Computed values

Nb3V2C2N3 (P3m1), Zr substituting for Nb (site 1 of 3), 1 in 12
functional: optB88-vdW
mean density of states in a window of roughly ±0.4 eV centred on E$_{F}$: 0.537 states/eV per atom